DFT results

- TlAlO2 (Fd-3m): HSE06 hybrid DFT calculated band gap 3.44 eV
- Co2O2(SO4)·3H2O (Cc): HSE06 hybrid DFT calculated band gap 3.99 eV